Calculated properties

a mean-field microkinetic model on rev-vdW-DF2 (worse than guessing on published processes) run on thermal ALD of CoSi2 on Co/Si-terminated CoSi2(110) from Co2(CO)8, then SiHCl3, then H2, doses: 10 Pa for 2 s then 100 Pa for 10 s then 100 Pa for 10 s, with 5 s purges (remark: this model missed its lab check; growth from the precursor alone may be false; the model has no sink for the precursor's carbon, so any that stays limits growth; unlimited, CVD-like growth from an endless supply of gas, off the film's composition, with solid C favoured) finished: net Co growth per cycle (300 °C) = 5.4 atoms/nm², net Si growth per cycle (300 °C) = 0.012 atoms/nm², net Co growth per cycle (400 °C) = 58 atoms/nm², net Si growth per cycle (400 °C) = 0.040 atoms/nm²